DFT results

Within r2SCAN+rVV10, the initially bare amorphous InGaZnO4 surface at an adsorbed HBr coverage of 3.4 nm⁻² (1.16 nm² cell) (remark: a rebuilt layer, which a real surface needn't reach; from a provisional projection; one patch of a glass that a learned potential made) is found to have a mean Br-Ga ICOHP (added Br bonded to 1 Ga) of -6.78 eV and a mean Br-Ga bond order ICOBI (added Br bonded to 1 Ga) of 0.94. Within r2SCAN+rVV10, rearranged bare β-Ga2O3(010) after HBr adsorption to a coverage of 10.2 nm⁻² (1.37 nm² cell) (remark: a rebuilt layer, which a real surface needn't reach; from a provisional projection) is found to have a mean Br-Ga ICOHP (added Br bonded to 1 Ga) of -6.06 eV and a mean Br-Ga bond order ICOBI (added Br bonded to 1 Ga) of 0.86.